Simulation summary

Compound; Symmetry; Case; Method; Share of O p at the bottom of a free layer's empty states [%]
Na(HF)2F·H2O; C222_1; orbitals: F H Na O; r2SCAN+rVV10; 1
aluminum fluoride oxide; Pmmn; orbitals: Al F O; r2SCAN+D4; 0.0